Simulation summary

| Formula | Symmetry | Case | Method | Substitution energy E_sub [eV] |
|---|---|---|---|---|
| Y5Ge3C | P63/mcm | As_Ge, 1 out of 12 | r²SCAN | -1.39 |